Calculated properties

Task: estimate the SCAN result for GaCuMg₄ (No. 97) (at 2 GPa).
Answer: density of states within about 0.2 eV of the Fermi level 0.340 states/eV per atom

Task: estimate the rVV10 result for Cu₂Ti (No. 63).
Answer: density of states within about 0.2 eV of the Fermi level 0.869 states/eV per atom, spin polarisation near the Fermi level 13.12 % and largest spin moment on one atom 0.512 μB

Task: estimate the PBEsol result for In₄AuCuSr₂ (No. 38) (remark: doubtful).
Answer: density of states within about 0.2 eV of the Fermi level 0.412 states/eV per atom

Task: estimate the r2SCAN result for CsCl-type InLa (Pm-3m).
Answer: density of states within about 0.2 eV of the Fermi level 0.456 states/eV per atom, mean Fermi velocity 4.149 10⁵ m/s, shear modulus (Hill average) 22.25 GPa, Young's modulus (Hill average) 58.37 GPa, elastic constant C11 63.61 GPa and elastic constant C12 45.68 GPa